Calculated properties

Within r2SCAN+D4, ordered W<sub>0.5</sub>Mo<sub>0.5</sub>O<sub>3</sub> [#99] is found to have an electron effective mass of 0.24 m0.
Within DFT-r2SCAN, Na3VSe4 [I-43m] is found to have an electron effective mass of 1.09 m0.
Within r2SCAN+D4, Si<sub>2</sub>AsH [#62] is found to have an electron effective mass of 0.60 m0.
BaSr4CaO6 [P3m1] was studied in DFT-r2SCAN, where its electron effective mass equals 0.80 m0.